Simulation summary

Compound & Space group & Case & Theory & Remark & Result \\
\hline
KLu$_2$AgS$_4$ & R3m, #160 & - & r²SCAN & - & electron effective mass in the lightest direction 0.56 m_0; largest principal value of the conduction-band effective mass tensor 4.91 m_0; conduction-band density of states effective mass 2.45 m_0; interband spacing to the next-higher band at the electron band edge 0.71 eV; closest approach in energy of the next band to the lowest conduction band in the vicinity of the CBM 0.69 eV; hole effective mass in the lightest direction 0.66 m_0 \\
CaCuAs(10$\bar{1}$2) & P6$_3$/mmc, #194 & - & r²SCAN & - & γ$_{surf}$ 0.92 J m-2 \\
SmNi2Ge2 & I4/mmm & - & r²SCAN & 4f moments left out & net magnetic moment μ 0.00 μB/atom \\
LiAlSnSe$_4$ & I$\bar{4}$, #82 & - & r²SCAN+rVV10 & - & ΔE$_f$ -0.87 eV/atom \\
ordered Rb$_{0.5}$Na$_{0.5}$MgH$_3$ & P4/mmm, #123 & - & r²SCANh & - & ΔE$_f$ -0.30 eV/atom \\
RbTmO$_2$ & R$\bar{3}$m, #166 & - & HSE & 4f levels left out & calculated electronic band gap 5.15 eV \\
SiO2: α-quartz with 2 F and 2 H added, and 1 O removed, in charge state +2, structure 8dd444 & - & - & PBEsol & - & total energy change from the initial state -0.29 eV \\
MoS2, doped with 10^19 cm⁻³ Nb, grown at 475 °C with anion share 0.1 & - & - & r²SCAN & an upper limit & log10 of the compensating charge density in cm⁻³ 12 \\
ordered Ga$_{1.125}$Al$_{0.875}$O$_3$ & P1, #1 & - & r²SCAN & - & mean atomic volume 9.7 Å³/atom \\
C15 ZrV$_2$(311) & Fd$\bar{3}$m, #227 & - & r²SCAN & - & γ$_{surf}$ 1.92 J m-2 \\
orthorhombic rhodium germanide & - & interstitial hydrogen atom (H$_{i}$) & r²SCAN & - & E$_{bind}$ (single H interstitial) -0.36 eV; change in cell volume induced by one extra hydrogen atom 3.0 Å³; difference in total cell magnetic moment (with minus without one interstitial H atom) 0.00 μB \\
KAlF4 & P4/mbm & - & r²SCAN & - & net magnetic moment μ 0.00 μB/atom \\
La$_3$PbO(221) & Pm$\bar{3}$m, #221 & - & r²SCAN & - & γ$_{surf}$ 0.90 J m-2 \\
TlCd$_2$Cl$_7$ & R$\bar{3}$m, #166 & - & r²SCAN+rVV10 & - & ΔE$_f$ -1.12 eV/atom \\
KNa2CuO2 & I4mm & - & HSE & - & calculated electronic band gap 3.34 eV \\
Tl2PtI6 & P21/c & - & r²SCAN+rVV10 & - & net magnetic moment μ 0.00 μB/atom \\